DFT results

orthorhombic K2Mg3Te4 in C222, orthorhombic / r2SCAN, of the electrons alone, at long wavelengths / optical anisotropy Δn 0.033 / index of refraction 2.145
AgHgZnInSeS3 in Pc / TASK / calculated energy difference ΔEg between the smallest direct and fundamental band gaps in TASK 0.00 eV
AcAs in Fm-3m, temperature: 600, bands: hse06, carriers: electrons, doping: 19 / strained cells' stresses (r2SCAN+rVV10) / AMSET input longitudinal modulus 122 GPa
KTeO3 in I4 / r2SCAN / enthalpy of formation -1.36 eV per atom